## Sr2CaSbBr2Cl in P4/mmm
rMGGAC results
remark: doubtful: the run may have ended in a false, metastable or unconverged electronic or spin state
harmonic average of the effective mass of holes over crystal directions: 0.432 m₀

## cadmium metastannate (CdSnO₃) in C2/m, No. 12
r2SCAN meta-GGA results
remark: doubtful
harmonic average of the effective mass of holes over crystal directions: 1.576 m₀

## ordered In₀.₅Ga₀.₅S₀.₂₅Te₀.₂₅Se₀.₅ in Pm, No. 6
r2SCAN+D3(BJ) results
harmonic average of the effective mass of holes over crystal directions: 0.324 m₀
ω_max(Γ) of the simulation cell: 299.6 cm-1
E_mix (ref. In₂Ga₂SSe₃ and In₂Ga₂STe₃, both Pm): 8.540 meV per atom

## Zn2AsN3 in Cmc21
DFT (PBEsol) results
harmonic average of the effective mass of holes over crystal directions: 0.916 m₀
Voigt–Reuss–Hill shear modulus: 84.52 GPa
VRH Young's modulus: 216.8 GPa
ω_max(Γ) of the simulation cell: 790.1 cm-1
Poisson's ratio from the Hill-averaged bulk and shear moduli: 0.282
longitudinal sound speed in the polycrystalline material: 6.817 km s⁻¹

## ordered Sr₀.₅Ca₀.₅PbO₃ in Pmc2₁, No. 26
HSE06 hybrid DFT results
remark: doubtful
harmonic average of the effective mass of holes over crystal directions: 0.830 m₀

## RbLiZnSe2 in I-4m2
DFT-LDA results
harmonic average of the effective mass of holes over crystal directions: 0.489 m₀

## AlGaCaS₄ in P4/nbm, No. 125
HLE16 results
harmonic average of the effective mass of holes over crystal directions: 1.054 m₀

## MgRaPH in P3m1, No. 156
r2SCAN meta-GGA results
harmonic average of the effective mass of holes over crystal directions: 0.848 m₀

## Cu₃KSSe in P3m1, No. 156
r2SCAN+SOC results
harmonic average of the effective mass of holes over crystal directions: 0.606 m₀

## NaKS in P6₃/mmc, No. 194
DFT (PBEsol) results
harmonic average of the effective mass of holes over crystal directions: 0.699 m₀

## La2SeSO6Cl2 in Pm
DFT-LDA results
remark: doubtful
harmonic average of the effective mass of holes over crystal directions: 6.872 m₀

## RhZrAs in F4̄3m, No. 216
r2SCAN meta-GGA results
harmonic average of the effective mass of holes over crystal directions: 0.333 m₀

## TiMg₄SiO₈ in F4̄3m, No. 216
r2SCAN meta-GGA results
harmonic average of the effective mass of holes over crystal directions: 2.230 m₀
ω_max(Γ) of the simulation cell: 822.1 cm-1
E_mix (ref. Mg₂SiO₄ and Mg₂TiO₄, both Fd3̄m): 14.31 meV per atom

## HfPtSi in F-43m
SCAN results
harmonic average of the effective mass of holes over crystal directions: 0.437 m₀

## AlCs₂H₅ in P4/mmm, No. 123
DFT (PBEsol) results
remark: doubtful
harmonic average of the effective mass of holes over crystal directions: 0.867 m₀

## C2S (Ca₂SiO₄) in P2₁/m, No. 11
DFT-LDA results
remark: doubtful
harmonic average of the effective mass of holes over crystal directions: 2.708 m₀
Voigt–Reuss–Hill shear modulus: 39.47 GPa
VRH Young's modulus: 107.3 GPa
total energy with respect to the Pnma structure: 26.90 meV per atom
Poisson's ratio from the Hill-averaged bulk and shear moduli: 0.359
measured: Ca2SiO4 (phase not stated): Young's modulus = 140 GPa